IrCo3 intermetallic in P-6m2, hexagonal, biaxial ε∥ = -1%, (0001) plane / DFT-PBEsol / strain normal to the (0001) plane 0.638 %